Computed values

At the r2SCAN+rVV10 level, the (001) face of orthorhombic Zn9Ga4Te11 (space group Pmm2) shows a surface energy γ of 0.57 J m⁻².

According to r²SCAN, the (101) surface of NdNiSb2 (space group P4/nmm) (no spin) has a surface energy γ of 0.80 J m⁻².